- wurtzite AlN (space group P6_3mc), nearest-neighbor N_i–Zr_Al pair, charge -2, Cs symmetry: RPBE at r²SCAN's lattice mean distance from N to 3 Al neighbours (for the defect's N, 72-site cell, one k-point) 1.985 Å